* hydroxylated (010) surface of β-Ga$_{2}$O$_{3}$ with OH densities of 5.8 nm⁻² (terminal) and 5.8 nm⁻² (bridging), F atom (in C2F3O2; bonded to C; one of 3 alike) of the adsorbed product of the step OH* + CF3COOH → O2CCF3* + H2O, adsorbed at an areal density of 0.73/nm²: HSE06 ΔSCF on r2SCAN+rVV10 geometries (remark: its lab check passed, but had no case like this; the product may have lower forms) F 1s core-level binding energy (CLBE, from the surface's pre-adsorption vacuum level, aligned to one measured peak) 693.42 eV